First-principles data

crystal  space group  method  remark  density of states within about 0.2 eV of the Fermi level [states/eV per atom]
InAlS3  Pm-3m, No. 221  r²SCAN  doubtful  0.903